formula & space group & system & method & remark & result \\
\hline
transition state of the gas-phase oxidative addition Rh(Me-amd)(CO)2 + CH3OH → RhH(Me-amd)(CH3O)(CO)2 & - & singlet path; Me-amd: N,N'-dimethylacetamidinate & ωB97X-D3(BJ) & - & unsigned imaginary frequency ν$_{i}$ 1249 1/cm; Σq_Hirshfeld (atoms of reactant 1) 0.19 e \\
pristine Al(111) & - & ordered monolayer of the phosphonic acid C12H11O3P (R-PO(OH)2 → RPO3H* + ½ H2, R = biphenyl-4-yl), 4.15 molecules per square nanometre, with 2 in the computational cell & rev-vdW-DF2 & this kind of calculation missed its lab check; such tilts were far too large; a proton has passed between the heads, so the equation gives their average form & mean tilt angle θ of the tails relative to the surface normal 21 degrees \\
ordered Hf$_{0.5}$Zr$_{0.5}$O$_{2}$ & P2$_{1}$ & Li$_{\mathrm{i}}$, atomically ordered alloy, growth limit most favourable to defect formation, lithium chemical potential of -0.61 eV measured from the element & r2SCAN with HSE06 band edges + a polaron self-interaction correction & a lower state may be missing; not checked against measurements & defect formation energy of the 0 charge state for E$_{F}$ at the valence band edge 2.05 eV \\
Ge(111) with a full monolayer of H in on-top sites & - & band of the antisymmetric C-H stretch of CH3 bonded to N (the lower in wavenumber of 2 such; 9 modes per cell) at the reacting site after the step Ge-H* + Hf(NMe2)4 → Ge-Hf(NMe2)3* + HNMe2, 1.2 nm² supercell & r2SCAN+rVV10 & the product may have lower forms & average interatomic distance in the bonds that stretch 1.100 Å; Cartesian force constant of the bonded pair projected onto the bond axis 27.8 eV/Å² \\
gaseous Cr(CO)4(N2)⁻ & - & doublet, anion of: tetracarbonyl(dinitrogen)chromium & ωB97X-D3(BJ) & - & zero-point energy 1.131 eV \\
otherwise hydrogen-terminated Si(110) surface & - & reaction Ga(CH3)2* + H* → GaCH3* + CH4(g) (elimination from an adsorbed fragment; the group's CH3 leaves with the other site's H) at two bonded surface atoms (Ge-Ga(CH3)2 and Ge-H), 1.25 nm² surface cell & HSE06-D3(BJ)//r2SCAN+rVV10 with a ωB97M-V cluster correction & not checked against measurements & reaction energy to the separated products 0.86 eV; reaction energy excluding product desorption 0.68 eV; energy change on desorption of the product molecule (adsorbed → gas) 0.18 eV \\
AlN(10-10) (clean surface) & - & C atom (bonded to H, 2 C and Ru; one of 5 alike) of adsorbed RuCp2 (with a ligand detached from its metal), surface concentration Γ = 1.08 nm⁻² & HSE06 ΔSCF on r2SCAN+rVV10 geometries & not checked against measurements; partly dissociated, with a bond stretched by over 18% & core-level C 1s binding-energy shift (relative to C bonded to H, 2 C and Ru in gaseous RuCp2) 0.80 eV \\
wurtzite-structure AlN containing 8.33 at.% boron and 8.33 at.% yttrium relative to total cations & - & stress-free, one Al$_{40}$B$_{4}$Y$_{4}$N$_{48}$ SQS, homogeneous ferroelectric reversal along the path through the layered-hexagonal nonpolar reference & r2SCAN meta-GGA & not checked against measurements & ferroelectric switching energy barrier 280.5 meV per formula unit; total energy change on polarization reversal with the dopant configuration frozen -8.4 meV per formula unit \\
the reaction NiCp(NO)* → Ni(NO)* + (Cp)* on Si-terminated NiSi2(111) precovered with 7.8 H per nm² & - & 1.15 nm² cell & harmonic transition-state theory on optB88-vdW//rev-vdW-DF2 & the same calculation in rev-vdW-DF2 missed its lab check on clean surfaces' barriers; the layer rearranges into a higher form than its reference, and a lower one may exist; the path may rise further; only an estimate, as no saddle converged; may be too fast, as any rise to the separated fragments isn't counted & log10 k$_{f}$(200 °C) in s⁻¹ -0.9; log10 k$_{f}$(300 °C) in s⁻¹ 1.6; log10 k$_{f}$(400 °C) in s⁻¹ 3.3; log10(reaction probability per collision from the gas) at 300 °C, site blocking by the layer ignored -11.0 \\
near-interfacial C_i defect in the Al$_{2}$O$_{3}$-on-4H-SiC(0001) structure & - & Al$_{2}$O$_{3}$/4H-SiC(000-1) C-face interface 2, 0.5 Å into the amorphous Al$_{2}$O$_{3}$, neighbours 1 C, 3 Si at q = +2 and 2 Al, 1 C, 1 Si at q = -4 & HSE06 hybrid DFT & one site in one model; includes a wider rearrangement of the stack; its depth differs with its charge; this method missed its lab check & (+2/0) charge transition level above the VBM of 4H-SiC 0.89 eV; depth of the +2/0 charge transition level below the conduction band edge of 4H-SiC 2.24 eV; E$_{t}$ − E$_{v}$ (+2/0), a-Al$_{2}$O$_{3}$ 3.30 eV; separation between the amorphous Al$_{2}$O$_{3}$ conduction-band edge and the +2/0 trap level, E$_{C}$ − E$_{t}$ 2.14 eV \\
ZnO & - & Mo$_{\mathrm{Zn}}$, charge +3, spin 1/2, about Cs symmetry, nucleus: O with 1 Mo at 1.96 Å and 3 Zn at 2.09 to 2.13 Å, 1.96 Å from the atom with the most spin & HSE06 hybrid DFT & - & ¹⁷O HFC principal value A$_{ii}$ (lowest in magnitude) 7.01 MHz; principal component of A(¹⁷O) with the second-largest magnitude 9.21 MHz; ¹⁷O HFC principal value A$_{ii}$ (greatest in magnitude) -22.6 MHz; core-polarization contribution to the ¹⁷O isotropic hyperfine coupling constant 6.01 MHz \\
Si–O bond breaking by H2O in aqueous solution for Si(CH$_{2}$OH)(OH)$_{2}$–OSiH$_{3}$, a cluster model of a low-k dielectric film or silane monolayer & - & associative reaction in pure water with 3 more waters included explicitly & r2SCAN-D4/SMD//B3LYP-D4 & this method missed its lab check & effective activation Gibbs energy at 25 °C (maximum rise above the lowest preceding minimum, reactants included) 64.7 kJ mol⁻¹; log₁₀(k$_{TST}$/s⁻¹) per bond (pure H₂O, 25 °C) 1.5 \\
reaction SiH$_{2}$I$_{2}$* → SiHI$_{2}$* + H* on Ni/Si-terminated NiSi(111) with 1.9 dmap (1-dimethylamino-2-propoxide) per nm² preadsorbed & - & 1.54 nm² cell, dmap: 1-dimethylamino-2-propoxide & rev-vdW-DF2 & this method missed its lab check on clean surfaces' barriers; the layer has a lower arrangement that the search missed & barrier height from the adsorbed reactant to the transition state 0.06 eV; transition-state energy referenced to the vapour-phase reactant -0.81 eV \\
SiGe (F-43m) with Cd on 3.12% of the Ge sites (7.3×10²⁰ cm⁻³) & - & ordered alloy, periodic array of neutral dopants, at the undoped r2SCAN lattice, no spin-orbit coupling & TASK on r2SCAN geometries & not checked against measurements & shift of the valence band maximum on doping, referenced to the host atomic cores 0.382 eV; spectral weight retained by the valence band edge 72 %; Cd character of the VBM 10 %; CBM shift upon doping, with host-core alignment 0.086 eV; spectral weight retained by the conduction band edge 97 %; projection of the CBM state onto Cd 0.9 % \\
V$_{2}$AlC & P6$_{3}$/mmc & Mn+1AXn (MAX) phase, pulled along [10-10], remaining stress components fully relaxed & r2SCAN meta-GGA & - & lateral strain normal to both the tensile axis and [-12-10] at 30% elongation -9.1 %; lateral strain normal to both the tensile axis and [-12-10] at 32.5% elongation -10.2 % \\
single Ir atom adsorbed on monolayer hexagonal BN & - & - & r2SCAN+rVV10 & functionals disagree on its spin & shortest interatomic distance to B at the top of the lowest hopping barrier 2.17 Å; vertical distance above the clean surface's outermost atom at the saddle of the minimum-barrier hop 2.22 Å; QTAIM (Bader) charge at the saddle point of the lowest-barrier hop -0.05 e; Hirshfeld spin moment (absolute value) of the diffusing adatom at the top of the lowest hopping barrier 2.67 μ_B \\
Si$_{3}$N$_{4}$/GaN structure with polar interfaces & - & N atom (bonded to 3 Si at 1.79 to 1.82 Å; 2.4 Å from the defect's centre; 5.0 Å into the amorphous Si3N4 from the interface at the Ga face (0001) of GaN) at an N vacancy (charge -1; 3.7 Å into the amorphous Si3N4 from the interface at the Ga face (0001) of GaN) in a stack & HSE06 ΔSCF & atoms' shifts narrowly missed their lab check; one small model of the interface; includes a wider rearrangement of the stack; atoms move off their sites; a lower structure may be missing & N 1s binding energy shift with respect to the same atom without the defect -0.33 eV \\
LaF3(0001) & - & reaction La(CF3COO)3* → La vacancy + La(CF3COO)3(g) at a top La atom (originally bonded to 9 F), 1.33 nm² cell & r2SCAN+rVV10 & not checked against measurements & E$_{des}$(etch product) 6.90 eV \\
Si–Si backbond rupture by NH$_{2}$O⁻ in an aqueous medium at a Si(111) site modeled as a SiH-Si corner of a Si10 cage with H termination & - & with 3 extra explicit water molecules and 1 M etchant, via an associative route & r2SCAN-D4/SMD//B3LYP-D4 & this method missed its lab check & ΔG$_{RC}$ relative to isolated reactants (T = 25 °C) 22.6 kJ mol⁻¹; ΔG‡(TS1) vs. separated reactants (Si–O formation, 25 °C) 32.9 kJ mol⁻¹; free energy of intermediate 1 (adduct) at 25 °C with respect to the separated reactants 10.7 kJ mol⁻¹; free energy of intermediate 2, with the bond cleaved and a new group on the centre, relative to the isolated reactants at 25 °C 58.3 kJ mol⁻¹; G(TS3, H transfer) − G(isolated reactants) at 25 °C 70.0 kJ mol⁻¹; ΔG(separated reactants → product complex) at 25 °C -13.3 kJ mol⁻¹ \\
ordered Mg$_{0.5}$Zn$_{0.5}$Se & P-4m2 & Y$_{\mathrm{Zn}}$, ordered phase of the alloy & HSE06 hybrid DFT & this method missed its lab check & highest stable charge q 1 e; q$_{min}$ (lowest stable charge state) 0.00 e \\
Mo$_{3}$Si & Pm-3n & Nb$_{\mathrm{i}}$ & RPBE on r2SCAN geometries & not checked against measurements; it pushes an atom of Mo off its site & heat of solution of Nb from bulk niobium 6.83 eV \\
W & Pm-3n & Br bound to a monovacancy, preferred of the inequivalent W sites, Br surrounded by 10 W, including vacancy formation, chemical potential of Br from Br$_{2}$ gas & r2SCAN meta-GGA & not checked against measurements & solution energy without ZPE correction 5.14 eV; heat of solution with zero-point correction 5.16 eV \\
zinc-blende BP & - & Ta$_{\mathrm{i}}$, charge state +1 & PBEsol (partly with r2SCAN force constants) + T-matrix & not checked against measurements; from a small supercell, whose images affect the defect strongly & f$_{res}$,min from the phonon scattering phase shifts, sharp or broad resonance 3.3 THz \\
polar orthorhombic (Pca21) Hf0.5Zr0.5O2 with N on 3.12% of the anion sites and compensating vacancies on 1.56% of the O sites & - & clamped to the polar phase's (111) plane at 0% biaxial strain, in its own lowest orientation, one quasi-random Hf16Zr16O61N2 cell & r2SCAN meta-GGA & not checked against measurements & energy relative to the polar orthorhombic Pca2_1 film 0.0 meV per formula unit \\